Simulation summary

1. A15 Mo3Sn (space group Pm-3n): DFT-PBEsol (remark: without LO-TO splitting) highest zone-center phonon 244 cm-1
2. TaNbCo3Cu (space group R3m), -1.5% biaxial strain in the (0001) plane: hybrid DFT (HSE06) (remark: without LO-TO splitting) highest zone-center phonon 419 cm-1
3. CoGaSn (space group F-43m): SevenNet-l3i5 (machine-learned potential) (remark: without LO-TO splitting) highest zone-center phonon 176 cm-1
4. Ba2SF2 (space group P-3m1), on the lattice of Sr2SF2: DFT-PBEsol (remark: without LO-TO splitting) highest zone-center phonon 320 cm-1